First-principles data

WZ AlN(0001) between (0001)-oriented ruthenium plates with no voltage across them (8 cation planes thick, hcp Ru strained to fit the film, abrupt single-domain model, with 1/3 N added for each outermost cation at its top interface, polarized toward the top interface) was studied in r2SCAN+rVV10 (remark: not checked against measurements), where its fraction of the bulk out-of-plane polarization retained at the center of the film equals 100 %.

Within ωB97M-V/C-PCM//B3LYP-D4 with no outer waters, the reaction of [Cu(C6H5N3)(H2O)5]²⁺ with C6H5N3 in water to give [Cu(C6H5N3)2(H2O)4]²⁺ and H2O (ligand, in any protonation state: benzotriazole) (remark: the same calculation in ωB97M-V/SMD missed its lab check; a structure keeps a stray imaginary mode) is found to have a log10 of the stability constant at 25 °C of 3.3.